DFT results

Crystal  Case  Method  Remark  Result
reaction iPr-amd* → CH3CH(CH3)NC(CH3)NC(CH3)CH3* + H* on Al/Cu-terminated θ-CuAl2(101)  iPr-amd: N,N'-diisopropylacetamidinate  rev-vdW-DF2  the barrier may be too low, as DFT didn't follow the whole path  d_TS(C-H), breaking bond 2.22 angstrom; absolute value of the transition-state imaginary frequency, frozen slab 91 cm⁻¹; net adsorbate charge at the transition state from Bader analysis -1.36 e; zero-point energy contribution to the forward activation barrier -0.21 eV
reaction Ru(CH2CHCHCH2)(PhEt)* → Ru(cyclo[C(CH2CH2)CHCHCHCHCH])(CH2CHCHCH2)* + H* on Ru(10-15) precovered with 5.9 NH per nm²  1.69 nm² cell, PhEt: ethylbenzene  rev-vdW-DF2  the barrier may be far too high, as the path may not begin at the reactant's lowest pose; the layer rearranges into a higher form than its reference, and a lower one may exist; the search may have missed a lower arrangement of the layer  d_TS(C-H), breaking bond 1.48 angstrom; absolute value of the transition-state imaginary frequency, frozen slab 793 cm⁻¹; net adsorbate charge at the transition state from Bader analysis -0.83 e; zero-point energy contribution to the forward activation barrier -0.19 eV
the reaction (CH3)2NNH2* → CH3N(CH2)NH2* + H* on Rh(111) precovered with 3.0 CH2CHCH2 per nm²  1.01 nm² cell  rev-vdW-DF2  the barrier may be too high, as the path starts above the reactants' lowest state; the layer rearranges into a higher form than its reference, and a lower one may exist  d_TS(C-H), breaking bond 1.53 angstrom; absolute value of the transition-state imaginary frequency, frozen slab 935 cm⁻¹; net adsorbate charge at the transition state from Bader analysis 0.17 e; zero-point energy contribution to the forward activation barrier -0.19 eV
the reaction cod* → cyclo[CH2CH2CHCHCH2CHCHCH]* + H* on Ir(100)  cod: 1,5-cyclooctadiene  rev-vdW-DF2  -  d_TS(C-H), breaking bond 1.18 angstrom; absolute value of the transition-state imaginary frequency, frozen slab 189 cm⁻¹; net adsorbate charge at the transition state from Bader analysis -0.09 e; zero-point energy contribution to the forward activation barrier -0.05 eV
decomposition of surface-bound CH3NCH2 to surface-bound CH3NCH and hydrogen adatom on Ni(111)  -  rev-vdW-DF2  -  d_TS(C-H), breaking bond 1.56 angstrom; absolute value of the transition-state imaginary frequency, frozen slab 847 cm⁻¹; net adsorbate charge at the transition state from Bader analysis -0.43 e; zero-point energy contribution to the forward activation barrier -0.13 eV
the reaction Ni(CH2CHCH2)(Cp)* → Ni(CH2CHCH)(Cp)* + H* on Al/Ni-terminated NiAl(110) precovered with 2.1 CH3CH(CH2)CH3 per nm²  0.94 nm² cell  rev-vdW-DF2  -  d_TS(C-H), breaking bond 1.65 angstrom; absolute value of the transition-state imaginary frequency, frozen slab 636 cm⁻¹; net adsorbate charge at the transition state from Bader analysis -0.24 e; zero-point energy contribution to the forward activation barrier -0.19 eV
CH2N* dissociation to HCN* + H* over Si-precovered, Si-terminated Mo3Si(110) (17.7 adatoms/nm²)  1.35 nm² cell  rev-vdW-DF2  the surface itself rearranges; the search may have missed a lower arrangement of the layer  d_TS(C-H), breaking bond 1.60 angstrom; absolute value of the transition-state imaginary frequency, frozen slab 843 cm⁻¹; net adsorbate charge at the transition state from Bader analysis -1.81 e; zero-point energy contribution to the forward activation barrier -0.21 eV
reaction Co(iPr-dad)2* → Co(CH3CH(CH3)NCHCNCH(CH3)CH3)(iPr-dad)* + H* on Si-terminated CoSi2(111) precovered with 2.0 N(CH3)2 per nm²  1.49 nm² cell, iPr-dad: 1,4-diisopropyl-1,4-diazabutadiene  rev-vdW-DF2  the barrier may be too high, as the path starts above the reactants' lowest state  d_TS(C-H), breaking bond 1.34 angstrom; absolute value of the transition-state imaginary frequency, frozen slab 536 cm⁻¹; net adsorbate charge at the transition state from Bader analysis -0.46 e; zero-point energy contribution to the forward activation barrier -0.16 eV
elementary step cyclo[CH2CH2CHCHCHCHCHCH]* → cyclo[CH2CHCHCHCHCHCHCH]* + H* on η2-phase CuAl(001) with mixed Al/Cu termination (lattice setting b < c < a)  -  rev-vdW-DF2  -  d_TS(C-H), breaking bond 1.76 angstrom; absolute value of the transition-state imaginary frequency, frozen slab 762 cm⁻¹; net adsorbate charge at the transition state from Bader analysis -1.77 e; zero-point energy contribution to the forward activation barrier -0.22 eV
CH3NC(CH3)NCH(ads) → CH2NC(CH3)NCH(ads) + H(ads) on RuAl(110) with mixed Al/Ru termination  -  rev-vdW-DF2  -  d_TS(C-H), breaking bond 1.50 angstrom; absolute value of the transition-state imaginary frequency, frozen slab 848 cm⁻¹; net adsorbate charge at the transition state from Bader analysis -1.30 e; zero-point energy contribution to the forward activation barrier -0.17 eV
the reaction Mo(C6H6)(CO)3* + O* → Mo(cyclo[CCHCHCHCHCH])(CO)3* + OH* on Mo(110) precovered with 9.1 O per nm²  1.75 nm² cell  rev-vdW-DF2  the barrier may be far too high, as the path may not begin at the reactant's lowest pose  d_TS(C-H), breaking bond 1.51 angstrom; r(H···O) of the newly forming bond in the transition structure 1.22 angstrom; absolute value of the transition-state imaginary frequency, frozen slab 1467 cm⁻¹; net adsorbate charge at the transition state from Bader analysis -2.60 e; zero-point energy contribution to the forward activation barrier -0.17 eV
CH3CH2CH(ads) → CH3CH2C(ads) + H(ads) on Si-terminated Mo5Si3(110)  -  rev-vdW-DF2  -  d_TS(C-H), breaking bond 1.59 angstrom; absolute value of the transition-state imaginary frequency, frozen slab 856 cm⁻¹; net adsorbate charge at the transition state from Bader analysis -1.51 e; zero-point energy contribution to the forward activation barrier -0.14 eV